Computed values

K2Ti6O12S (space group C2/m) was studied in r2SCAN+rVV10, where its incompressibility equals 107 GPa.
MnPd<sub>2</sub>Zn (space group I4/mmm, No. 139) was studied in r²SCAN, where its incompressibility equals 151 GPa.
Within r2SCAN+rVV10, W<sub>4</sub>Si<sub>8</sub>N<sub>16</sub>Se<sub>3</sub> (space group P-1, No. 2) is found to have an incompressibility of 82 GPa.
Within GGA-PBE, Gd2CuZn (space group Fm-3m) is found to have an incompressibility of 59 GPa.